Formula & Case & Theory & Remark & Maxwellian electron-impact ionization rate coefficient at T$_{e}$ = 2 eV [m³/s] & Maxwellian electron-impact ionization rate coefficient at T$_{e}$ = 3 eV [m³/s] & Maxwellian electron-impact ionization rate coefficient at T$_{e}$ = 5 eV [m³/s] & Maxwellian electron-impact ionization rate coefficient at T$_{e}$ = 10 eV [m³/s] \\
\hline
gaseous FeS & name: iron monosulfide & binary-encounter-Bethe (BEB) theory on Hartree-Fock orbitals with an ωB97M-V threshold & not checked against measurements; Hartree-Fock's electronic state may differ from DFT's & 4.6e-16 & 2.9e-15 & 1.5e-14 & 6e-14 \\
gaseous HfCp2F & name: bis(cyclopentadienyl)fluorohafnium & binary-encounter-Bethe (BEB) theory on Hartree-Fock orbitals with an ωB97M-V threshold & not checked against measurements; Hartree-Fock's electronic state may differ from DFT's & 2e-15 & 9.6e-15 & 4.5e-14 & 2e-13 \\
gaseous MnI(CO)2 & name: dicarbonyliodomanganese & binary-encounter-Bethe (BEB) theory on Hartree-Fock orbitals with an ωB97M-V threshold & not checked against measurements; Hartree-Fock's electronic state may differ from DFT's & 7.9e-16 & 4.8e-15 & 2.5e-14 & 1.1e-13 \\
gaseous Se(CF3) & name: (trifluoromethyl)selenium & binary-encounter-Bethe (BEB) theory on Hartree-Fock orbitals with an ωB97M-V threshold & not checked against measurements & 1.3e-16 & 1.1e-15 & 7.6e-15 & 4.2e-14 \\
gaseous Co(CO)(NO)(PH3) & name: carbonyl(nitrosyl)(phosphine)cobalt & binary-encounter-Bethe (BEB) theory on Hartree-Fock orbitals with an ωB97M-V threshold & not checked against measurements; its ionization threshold is unsure; Hartree-Fock's electronic state may differ from DFT's; spin-contaminated & 4.2e-16 & 2.4e-15 & 1.4e-14 & 7e-14 \\
gaseous Cu(thd) & name: (2,2,6,6-tetramethyl-3,5-heptanedionato)copper & binary-encounter-Bethe (BEB) theory on Hartree-Fock orbitals with an ωB97M-V threshold & not checked against measurements; its ionization threshold is unsure; Hartree-Fock's electronic state may differ from DFT's & 6.5e-16 & 4.7e-15 & 3.1e-14 & 1.8e-13 \\
gaseous tBuCOOH & name: pivalic acid & binary-encounter-Bethe (BEB) theory on Hartree-Fock orbitals with an ωB97M-V threshold & not checked against measurements & 1.4e-16 & 1.5e-15 & 1.3e-14 & 8.1e-14 \\
gaseous SiH2(NH2)2 & name: diaminosilane & binary-encounter-Bethe (BEB) theory on Hartree-Fock orbitals with an ωB97M-V threshold & not checked against measurements & 2.2e-16 & 1.8e-15 & 1.2e-14 & 6.1e-14 \\
gaseous W(NH3) & name: amminetungsten & binary-encounter-Bethe (BEB) theory on Hartree-Fock orbitals with an ωB97M-V threshold & not checked against measurements; Hartree-Fock's electronic state may differ from DFT's & 2.7e-15 & 1.1e-14 & 3.9e-14 & 1.2e-13 \\
gaseous Bi(OMe)3 & name: trimethoxobismuth & binary-encounter-Bethe (BEB) theory on Hartree-Fock orbitals with an ωB97M-V threshold & not checked against measurements & 2.7e-16 & 2.5e-15 & 1.8e-14 & 1e-13 \\
gaseous Ni(CO)3(PMe3) & name: tricarbonyl(trimethylphosphine)nickel & binary-encounter-Bethe (BEB) theory on Hartree-Fock orbitals with an ωB97M-V threshold & not checked against measurements; its ionization threshold is unsure; Hartree-Fock's electronic state may differ from DFT's & 4.8e-16 & 3.2e-15 & 2.1e-14 & 1.2e-13 \\
gaseous MoH2F2 & name: difluorodihydridomolybdenum & binary-encounter-Bethe (BEB) theory on Hartree-Fock orbitals with an ωB97M-V threshold & not checked against measurements; Hartree-Fock's electronic state may differ from DFT's; a ground state's spin is unsure & 8.2e-17 & 7.8e-16 & 6.1e-15 & 3.8e-14 \\
gaseous GaI & name: gallium monoiodide & binary-encounter-Bethe (BEB) theory on Hartree-Fock orbitals with an ωB97M-V threshold & not checked against measurements & 6.7e-16 & 4.4e-15 & 2.2e-14 & 8.8e-14 \\
gaseous HfCp2Br2 & name: dibromobis(cyclopentadienyl)hafnium & binary-encounter-Bethe (BEB) theory on Hartree-Fock orbitals with an ωB97M-V threshold & not checked against measurements; Hartree-Fock's electronic state may differ from DFT's & 1.2e-15 & 8.8e-15 & 5.1e-14 & 2.4e-13 \\
gaseous MoHF5 & name: pentafluorohydridomolybdenum & binary-encounter-Bethe (BEB) theory on Hartree-Fock orbitals with an ωB97M-V threshold & not checked against measurements; Hartree-Fock's electronic state may differ from DFT's & 1.6e-17 & 2.5e-16 & 3.2e-15 & 2.9e-14 \\
gaseous SiMe3F & name: fluorotrimethylsilane & binary-encounter-Bethe (BEB) theory on Hartree-Fock orbitals with an ωB97M-V threshold & not checked against measurements & 1.7e-16 & 1.7e-15 & 1.3e-14 & 7.6e-14 \\
gaseous BMeBr2 & name: dibromo(methyl)borane & binary-encounter-Bethe (BEB) theory on Hartree-Fock orbitals with an ωB97M-V threshold & not checked against measurements & 2.7e-16 & 2.5e-15 & 1.7e-14 & 8.9e-14 \\
gaseous RuCl2(CO)3 & name: tricarbonyldichlororuthenium & binary-encounter-Bethe (BEB) theory on Hartree-Fock orbitals with an ωB97M-V threshold & not checked against measurements; Hartree-Fock's electronic state may differ from DFT's & 3.7e-16 & 3.1e-15 & 2.1e-14 & 1.1e-13 \\
gaseous SeF & name: selenium monofluoride & binary-encounter-Bethe (BEB) theory on Hartree-Fock orbitals with an ωB97M-V threshold & not checked against measurements & 1.5e-16 & 1.1e-15 & 6.7e-15 & 3.3e-14 \\
gaseous AlEtCl & name: chloro(ethyl)aluminium & binary-encounter-Bethe (BEB) theory on Hartree-Fock orbitals with an ωB97M-V threshold & not checked against measurements & 6e-16 & 3.6e-15 & 2e-14 & 9.3e-14 \\
gaseous AlMe2I & name: iododimethylaluminium & binary-encounter-Bethe (BEB) theory on Hartree-Fock orbitals with an ωB97M-V threshold & not checked against measurements & 5.6e-16 & 4.2e-15 & 2.5e-14 & 1.2e-13 \\
gaseous AlH2(NiPr2) & name: (diisopropylamido)dihydridoaluminium & binary-encounter-Bethe (BEB) theory on Hartree-Fock orbitals with an ωB97M-V threshold & not checked against measurements & 5.5e-16 & 4.1e-15 & 2.7e-14 & 1.5e-13 \\
gaseous GeCl(OH)2 & name: chlorodihydroxogermanium & binary-encounter-Bethe (BEB) theory on Hartree-Fock orbitals with an ωB97M-V threshold & not checked against measurements & 1.6e-16 & 1.4e-15 & 1e-14 & 5.7e-14 \\
gaseous TiCl2(NH2) & name: amidodichlorotitanium & binary-encounter-Bethe (BEB) theory on Hartree-Fock orbitals with an ωB97M-V threshold & not checked against measurements; Hartree-Fock's electronic state may differ from DFT's & 2.8e-16 & 2.3e-15 & 1.6e-14 & 8.3e-14 \\